Calculated properties

[DFT-PBE] AuITe (P2_1/c, monoclinic), (001) slab, film 14.3 angstroms in thickness: electron affinity = 4.77 eV
[r2SCAN+D3(BJ)] Ge2N4Si (I-42d, tetragonal), neutral point defect V_Si, 28-site supercell: computed widest gap near the Fermi level = 1.376 eV, computed gap between filled and empty levels = 0.776 eV
[DFT-r2SCAN] ordered Sn0.5Si0.5O2 (I4_1md, tetragonal): hole mass (harmonic mean over directions) = 1.417 m_e, highest zone-centre vibration of the computed cell = 885.3 cm⁻¹
[MACE-MPA-0 (machine-learned potential)] Cd6S5Se (P3m1, trigonal), neutral point defect V_S (site 1 of 5), 36-atom cell, chemical potentials of the pure elements: formation energy = 2.81 eV